1. InAsS [P2_1/m]: PET-OMat-S (machine-learned potential) min. optical phonon freq. at Γ (imag. as negative) 24.89 cm^-1
2. Al5P4Sb [I-4]: PBEsol0 theoretical direct band gap 2.915 eV
3. Zn2C (zinc carbide) [P6_3/mmc], on the lattice of Al2C: hybrid DFT (HSE06) min. optical phonon freq. at Γ (imag. as negative) -27.22 cm^-1
4. Ca2BiCl (calcium bismuth chloride) [R-3m]: PET-MAD-S 1.6 (machine-learned potential) min. optical phonon freq. at Γ (imag. as negative) 50.60 cm^-1
5. PtAu5 intermetallic [C2/m], at 8 GPa: DFT (r2SCAN) first-shell Pt bond distance (max.) 2.881 angstrom, volumetric change -4.151 %
6. SnSi3O8 [P-4]: AM05 (remark: doubtful) hole eff. mass (directional harmonic avg.) 4.694 m_0
7. Co2N (cobalt nitride) [Pnnm], +0.8% biaxial strain in the (001) plane: DFT (r2SCAN) theoretical energy gap 0.00 eV
8. NaAlH4 (sodium aluminum hydride) [Cmcm]: DFT (r2SCAN) crystallographic density Dx 1.141 g cm⁻³, mean distance to the closest neighbouring atom 1.725 angstrom, a 7.023 angstrom, lattice parameter b 6.401 angstrom, lattice constant c 6.992 angstrom, mean interatomic distance between aluminum and its 4 nearest neighbouring atoms 1.621 angstrom; vs experimental value: NaAlH4 (phase not stated): density 1.27 g/cm³ (X-ray density, tetragonal, X-ray diffraction)
9. elpasolite-type Rb2NaAlF6: MACE-MPA-0 (machine-learned potential) average volume per atom 15.0 Å³ per atom
10. VNb2Pt intermetallic [P4_2/mmc]: PBEsol+DMFT maximum long-time d-shell magnetic moment in the paramagnetic phase 0.735 Bohr magnetons, max. instantaneous d moment 2.049 Bohr magnetons, mass enhancement m*/m 1.414
11. KIF2 [P6_3/mmc], -1.5% biaxial strain in the (10-10) plane: HSEsol theoretical direct band gap 2.909 eV, strain-induced change in total energy 1.143 meV atom⁻¹, half-trace of the in-plane stress tensor (compression negative) -0.486 GPa
12. YTaB4 (yttrium tantalum boride) [P6/mmm]: DFT-LDA E_form -0.83 eV atom⁻¹
13. Cd3Zn3S5Se [P3m1]: AK13 hole eff. mass (directional harmonic avg.) 0.610 m_0
14. Na3BiSe4 (sodium bismuth selenide) [I-42m]: DFT (PBEsol) (remark: doubtful) relative permittivity εr (electronic contribution, averaged over directions) 5.739, long-wavelength index of refraction (isotropic average) 2.396
15. ZnNbF6 [P312]: DFT-LDA average volume per atom 11.9 Å³ per atom
16. HfNbNiSi3 [Amm2]: DFT (PBEsol) (remark: without LO-TO splitting) highest phonon wavenumber at q = 0 (without LO–TO splitting) 391 cm^-1
17. ScAlN2 (scandium aluminum nitride) [P2/m]: DFT (r2SCAN) E_form -1.74 eV atom⁻¹
18. CoIn [Pm-3m]: DFT-LDA average volume per atom 14.0 Å³ per atom
19. Mg2CdZn2O5 [Imm2]: HLE16 conduction-band effective mass 0.46 m_0
20. V2Ni2PtPd intermetallic [Pmm2]: AM05 theoretical energy gap 0.00 eV
21. BaAuAs (barium gold arsenide) [P-6m2]: DFT (r2SCAN) (remark: without LO-TO splitting) highest phonon wavenumber at q = 0 (without LO–TO splitting) 138 cm^-1
22. K4H2O2BrCl [Pm]: vdW-DF-C09 E_form -1.79 eV atom⁻¹
23. SnI2 (tin iodide) [P3m1], +2.25% shear strain between [0001] and [1-100]: rVV10 strain-induced change in total energy 0.536 meV atom⁻¹, shearing stress 0.184 GPa
24. NaLa2RbTe4 (sodium lanthanum rubidium telluride) [P2/m]: DFT (PBEsol) transverse acoustic velocity vT in polycrystalline form 1.701 km s⁻¹, θD from elastic constants 169.0 K
25. Ta4NbV2 intermetallic [Cmmm]: hybrid DFT (HSE06) theoretical energy gap 0.00 eV
26. In2O3 [R-3], +1.5% shear strain between [11-20] and [1-100]: DFT (r2SCAN) strain-induced change in total energy 0.744 meV atom⁻¹, shearing stress 1.182 GPa
27. Heusler TiRu2Al [Fm-3m]: hybrid DFT (HSE06) E_form -0.97 eV atom⁻¹
28. Sr4Sc4In3Ga intermetallic [I4mm], +1% uniaxial strain along [110]: DFT (r2SCAN) (remark: without LO-TO splitting) highest phonon wavenumber at q = 0 (without LO–TO splitting) 231 cm^-1
29. CuC2NH2I [P-1]: r²SCAN+D3(BJ) (remark: doubtful) hole eff. mass (directional harmonic avg.) 1.017 m_0
30. V3Te2 (vanadium telluride) [I4/mmm]: HSE06+D3(BJ) theoretical energy gap 0.00 eV
31. Na2LiInBr2Cl4 [P1]: DFT (PBEsol) theoretical energy gap 3.37 eV
32. Sr2SSe [P4/mmm], -0.75% biaxial strain in the (110) plane: DFT (r2SCAN) a 4.349 angstrom, lattice constant c 6.120 angstrom, crystallographic density Dx 4.107 g cm⁻³, mean distance to the closest neighbouring atom 3.060 angstrom, shortest S–neighbor distance in the first coordination shell 3.060 angstrom, first-shell S bond distance (max.) 3.090 angstrom